Calculated properties

compound; system; theory; remark; Hirshfeld magnetic moment of Pb [μ_B]; M_tot [μ_B]
one Pb atom on free-standing monolayer 1T-HfSe2 with two Se vacancies, one in each face and as close as they can be; where it lands; r2SCAN+rVV10; the spin state depends on the k-mesh; 0.41; 2